Compound, Space group, Case, Theory, Result
TaMoSe4, P-6m2, "S atom occupying a Se lattice site (S_Se) (next to 3 Mo), 1 in 16", rev-vdW-DF2, electronic density of states near the Fermi level (within about 0.4 eV) 0.365 states/eV per atom
2H-SiC, P63mc, "(10-10) surface, 10.6 Å film, hydrogen-capped", HSE06@PBE, ionization potential (IP) 5.6 eV
MnPt3, -, "(111) surface slab, about 9 Å thick, with Nb for the outermost Mn", GGA-PBEsol, mean NN distance 2.679 Å; thickness t measured between outermost atomic centres 6.822 Å; nearest-neighbor distance between a substituted site and the rest of the film 2.678 Å
Fe3CoB4, Pmn21, -, GGA-PBEsol, cell volume per atom 8 Å³ per atom
CdCl2-type CoCl2, R-3m, "sheet, 3 layers", rVV10, maximum local spin moment 2.507 μB
ZrSnSe4, P-3m1, "neutral Se monovacancy (V_Se) (next to 3 Sn), 24-atom cell", PBE+D3(BJ), calculated occupied-unoccupied gap 0.070 eV
TiTa3C3, R3m, "Nb atom occupying a Ta lattice site (Nb_Ta) (site 1 of 3), 1 in 12", GGA-PBEsol, electronic density of states near the Fermi level (within about 0.4 eV) 0.420 states/eV per atom
ordered W0.5Mo0.5Se2, P-6m2, "neutral Se antisite on the Mo site (Se_Mo), 24-atom cell", PBE+D3(BJ), mean radial shift ⟨Δr⟩ of the defect's first neighbours (negative if inward) 0.095 Å; maximum change in position of a host atom 0.164 Å